Computed values

When Ba₃IrO₆ [C2/m] is calculated with MS0, the magnetic moment is 0.30 μB per atom.